Computed values

lithium magnesium titanium oxide (Li2MgTiO4) (I-4m2), (100) surface, 8.1 Å thin film by r2SCAN+D3(BJ)-ATM → E_surf 0.94 J m⁻²
barium silver bismuth antimonide (Ba2Ag4Bi3Sb) (P-4m2) by DFT-PBEsol → average DOS within approximately ±0.4 eV of the Fermi level 0.364 states/eV per atom